LDA (VWN) run on Ti2VSnSe8 in P-3m1, -3.6% biaxial strain in the (0001) plane finished: near-Fermi-level density of states (DOS, window half-width ≈ 0.4 eV) = 0.448 states/eV per atom, spin polarization around the Fermi energy = 6.70 %, maximum local spin moment = 0.582 Bohr magnetons
PET-OMat-S (machine-learned potential) run on KCuWN2 in P-4m2 finished: volume = 17.0 A^3/atom
LDA run on rhombohedral lanthanum gallate in R-3c, -0.75% uniaxial strain along [0001] finished: average electron effective mass = 0.48 m0
PBE run on Y3Mn4Ga4 in Immm finished: net magnetic moment μ = 0.00 μ_B/atom